{"formula": "Cu1 Fe1 Hf2", "sg": "Fm3̄m, #225", "xc": "PBEsol", "magnetic moment per atom [Bohr magnetons per atom]": 0.06}
{"formula": "TlNiGaF6", "sg": "P312", "case": "(11-20) surface, 5.2 Å film", "xc": "r2SCAN+rVV10", "magnetic moment per atom [Bohr magnetons per atom]": 0.22}
{"formula": "Cs2MnCl6", "sg": "Fm-3m", "case": "(110) surface, 7.2 Å film", "xc": "HSE06", "magnetic moment per atom [Bohr magnetons per atom]": 0.33}
{"formula": "Bi1 Co3 La3(0001) slab", "sg": "P6₃/m, #176", "case": "4.2 Å film", "xc": "r2SCAN", "magnetic moment per atom [Bohr magnetons per atom]": 0.00}
{"formula": "Al5 Co1 Mn4(110) slab", "sg": "P4/mmm, #123", "case": "3.9 Å film", "xc": "r2SCAN", "magnetic moment per atom [Bohr magnetons per atom]": 1.60}
{"formula": "AgRh3Ni5", "sg": "Fmm2", "xc": "r2SCAN+rVV10", "magnetic moment per atom [Bohr magnetons per atom]": 0.78}
{"formula": "Fe2 Pd5(001) slab", "sg": "C2/c, #15", "case": "3.5 Å film", "xc": "HSE06", "remark": "doubtful: the cells may be in different spin or electronic states, so their differences needn't come from the stated change", "magnetic moment per atom [Bohr magnetons per atom]": 1.18}
{"formula": "Hf2 S4 Te2 V1", "sg": "C2/m, #12", "xc": "r2SCAN+D3(BJ)", "magnetic moment per atom [Bohr magnetons per atom]": 0.18}